According to r2SCAN+rVV10+SOC, a neutral Mo-on-Re antisite (next to 6 S) in MoReS3Se (space group Cm) (24-atom cell) (remark: doubtful: the average over energy may be far from the value at the Fermi level itself, and can even change the other way) has a density of states within about 0.4 eV of the Fermi energy of 0.410 states/eV per atom.
According to HISS, the (110) LiTaCoAl surface (space group F-43m) (16.6 Å thin film) has an E_vac − E_F of 3.5 eV.
At the HSE06 hybrid DFT level, a neutral Si-on-Ni antisite (13-fold site) in Ni2Si (space group Pmmn) (36-atom cell, Si-rich) (remark: doubtful: it includes the strain energy of another functional's geometry) shows a ΔE_f of 0.7 eV.
According to WC, a 2D sheet of HfS2 (hafnium(IV) sulfide) has an ionization energy of 6.4 eV.
At the DFT (PBEsol) level, the (10-10) TiCu2 surface (space group P63/mmc) (4.2 Å thin film) shows a γ_surf of 1.9 J m⁻².
At the r2SCAN meta-GGA level, the (10-10) Cs3K2AgSb2 surface (space group R-3m) (8.9 Å thin film) shows an average nearest-neighbor distance ⟨d_NN⟩ of 3.240 Å, a z_max − z_min of the slab's atomic positions of 13.68 Å and a shortest interatomic distance of 2.648 Å.
According to HSEsol, a neutral Te-on-Se antisite defect (TeSe) (site 1 of 3) in Pt5S4Se3Te3 (space group P3m1) (45-atom supercell) has a density of states within about 0.4 eV of the Fermi energy of 0.161 states/eV per atom.
At the HSE12s level, the (10-10) NbV2 surface (space group P63/mmc) (8.7 Å thin film) shows a calculated electronic band gap of 0.0 eV.
According to HSE06 hybrid DFT, BiGaO3 (space group P21/c) has a calculated widest band gap in the vicinity of the Fermi level of 4.176 eV and a calculated E_gap (HOMO-LUMO) of 4.176 eV.
At the r2SCAN meta-GGA level, the (100) surface of MnFeAl2 (space group I-4m2) (7.2 Å film) (remark: doubtful: it includes the strain energy of another functional's geometry) shows a γ_surf of 1.9 J m⁻².
According to DFT (PBEsol), a neutral La-on-Sc antisite in LaScNiP2 (space group P63mc) (30-atom cell) (remark: doubtful: the average over energy may be far from the value at the Fermi level itself, and can even change the other way) has a density of states within about 0.4 eV of the Fermi energy of 0.256 states/eV per atom.
At the r2SCAN meta-GGA level, Hg substituting for Zn in SrPtCuZn (space group R3m) (1 in 8) (remark: doubtful) shows a density of states within about 0.4 eV of the Fermi energy of 0.348 states/eV per atom.
According to r2SCAN+rVV10, Ga at the Ge position (GaGe) in K3GeSe3 (space group C2/m) (1 out of 4) (remark: doubtful) has a M_tot per cell of 0.500 Bohr magnetons and a largest atomic spin magnetic moment of 0.063 Bohr magnetons.
According to r2SCAN meta-GGA, the (110) MnRhNiGa surface (space group F-43m) (4.2 Å thin film) has a calculated electronic band gap of 0.0 eV.
According to HISS, In at the Mg position (InMg) in Ca2MgPt4Al3 (space group P-4m2) (1 out of 4) has a density of states within about 0.4 eV of the Fermi energy of 0.320 states/eV per atom.
At the HSE06 hybrid DFT level, Ba3NiO4 (space group R-3c) shows a calculated widest band gap in the vicinity of the Fermi level of 3.535 eV, a calculated E_gap (HOMO-LUMO) of 3.535 eV and a largest atomic spin magnetic moment of 1.509 Bohr magnetons.
According to DFT-LDA, the (11-20) BeHgS2 surface (space group R3m) (7.5 Å thin film) has an ionization energy of 6.1 eV.
According to DFT (PBEsol), RbScHgBr6 (space group P312) (remark: doubtful) has a directional harmonic mean hole mass ⟨1/m_h*⟩⁻¹ of 2.900 m0.
According to DFT-LDA, a neutral U vacancy in UWB4 (space group Cmmm) (24-atom cell, from the pure elements) (remark: doubtful: it includes the strain energy of another functional's geometry) has a ΔE_f of 4.5 eV.
At the r2SCAN+SOC level, Ta at the Ti position (TaTi) in Ti2NbSn (space group P4/mmm) (1 out of 16) (remark: doubtful: it includes the strain energy of another functional's geometry) shows a substitution energy E_sub of 0.4 eV.
According to MACE-MPA-0 (machine-learned potential), Mg substituting for Ag (5-fold site) in La2Ag3InAl4 (space group P-4m2) (1 in 12) has a substitution energy E_sub of 0.8 eV.
At the MS0 level, a neutral O interstitial (O_{i}) in NaCaLuH6 (space group P-6) (pure-element reservoirs, 54-atom supercell) (remark: doubtful: it includes the strain energy of another functional's geometry) shows a ΔE_f of -3.5 eV.
According to r2SCAN+rVV10, the (10-10) Co5Ni surface (space group P-62m) (3.7 Å thin film) has a net magnetization of 1.8 μB per atom.
According to r2SCAN meta-GGA, Ni at the Rh position (Ni_{Rh}) (next to 8 Rh and 4 V) in VRh6Ga (space group P4/mmm) (1 out of 24) has an a-axis length of 3.790 Å, a lattice parameter c of 7.529 Å, a ⟨d⟩ from the doped site to its 12 NNs of 2.624 Å and a per-atom volume change ΔV/V_0 of -0.692 %.
At the GAM level, a neutral vacancy on the Sb sublattice (VSb) in RbAlSbH (space group R3m) (pure-element reservoirs, 32-atom supercell) (remark: doubtful: it includes the strain energy of another functional's geometry) shows a ΔE_f of 3.0 eV.
At the HSE06 hybrid DFT level, a neutral native Pb interstitial (Pb_{i}) in MgPb2S2Se (space group I4/mmm) (pure-element reservoirs, 30-atom supercell) (remark: doubtful: it includes the strain energy of another functional's geometry) shows a ΔE_f of 2.5 eV.
At the HSE06@PBE level, a sheet of Sn3S4Se2 (space group C2/m) (2 layers) shows an electron affinity χ of 5.0 eV.
At the DFT (PBEsol) level, the (010) Hg4ZnSe4Te surface (space group Imm2) (8.7 Å thin film) shows a γ_surf of 0.2 J m⁻².
At the SG4 level, Hg at the In position (HgIn) (4-fold site) in MgLa2Zn4In3 (space group C222) (1 out of 9) shows a density of states within about 0.4 eV of the Fermi energy of 0.437 states/eV per atom.
According to r2SCAN meta-GGA, Mg substituting for Sn in Ca3CoIn3Sn2 (space group P-62m) (1 in 6) has an a-axis length of 8.018 Å, a lattice parameter c of 3.976 Å, a ⟨d⟩ from the doped site to its 9 NNs of 3.198 Å and a per-atom volume change ΔV/V_0 of 0.128 %.
According to DFT-LDA, the (110) BaCuSn surface (space group C2/m) (16.6 Å thin film) has an E_vac − E_F of 2.8 eV.
According to vdW-DF-C09, Si at the Ga position (SiGa) in Heusler LiIrGa2 (1 out of 16) (remark: doubtful: it includes the strain energy of another functional's geometry) has a substitution energy E_sub of -0.1 eV.